First-principles data

formula; system; theory; remark; energy relative to the wurtzite film [meV per formula unit]
layered hexagonal (held flat) AlN with Mg on 16.7% of the cation sites and Ti on 16.7% of the cation sites; clamped to the wurtzite phase's (0001) plane at -1% biaxial strain, one quasi-random Al32Mg8Ti8N48 cell; DFT-LDA; not checked against measurements; 289.0